r²SCAN predicts that tetragonal SrAuSi (I-4m2) has a formation energy of -0.67 eV per atom.

r²SCAN gives tetragonal HfSnO4 (I41/a) a mean clamped-ion dielectric constant of 4.618, a zero-frequency electronic refractive index (directional average) of 2.149 and a birefringence n_∥ − n_⊥ relative to the optic axis of -0.085.

HSE06 predicts that tetragonal SrPdAuSi2 (I-4m2) (-1.2% uniaxial strain along [110]) has a min. optical phonon freq. at Γ (imag. as negative) of 62.57 cm^-1.

WC predicts that tetragonal V5Cr (P4/mmm) has an electronic density of states near the Fermi level (within about 0.2 eV) of 1.515 states/eV per atom.

rSCAN predicts that tetragonal CuAgZnTiS4 (I-4) has a theoretical E_g of 0.83 eV.

HISS gives orthorhombic ordered Ge0.5Si2.5C (Pmm2) (+3.6% uniaxial strain along [100]) a min. optical phonon freq. at Γ (imag. as negative) of 118.5 cm^-1.

r²SCAN predicts that tetragonal YOs2Al2B (P4/mmm) has a formation energy of -0.60 eV per atom.

r²SCAN gives rhombohedral Li2LuO6Br (R-3) (at 8 GPa) a min. optical phonon freq. at Γ (imag. as negative) of 147.6 cm^-1, a mean clamped-ion dielectric constant of 3.957, a zero-frequency electronic refractive index (directional average) of 1.989 and a birefringence n_∥ − n_⊥ relative to the optic axis of 0.053.

GW (G0W0 from HSE06) gives Li2NaTaS4 (P-42m) a theoretical E_g of 5.92 eV.

HSE06+D3(BJ) gives monoclinic SbOCl2Br (C2/m) a conduction-band effective mass of 1.13 m_e.

optPBE-vdW gives TaNb3N4 (Cmm2) (remark: doubtful: it includes the strain energy of another functional's geometry) a formation energy of -1.28 eV per atom.

PET-OMAD-S (machine-learned potential) predicts that orthorhombic yttrium oxyfluoride (YOF) (Pnma) (remark: without LO-TO splitting) has a top zone-centre optical mode of 577 cm^-1.